Simulation summary

An In atom (bonded to 6 O; 2.81 Å from the defect) at interstitial H (charge +1; as a hydroxyl; nearest metals Zn at 2.5 Å, Zn at 2.5 Å, In at 2.8 Å, Zn at 3.4 Å and In at 3.5 Å) in amorphous InGaZnO4 of low density (5.53 g/cm³) was studied in HSE06 on r²SCAN geometries (remark: such values missed their lab check, which had only other elements; a learned potential made the glass; the sign means little, as η is near 1), where its quadrupole coupling constant C_Q of ¹¹⁵In equals -254 MHz.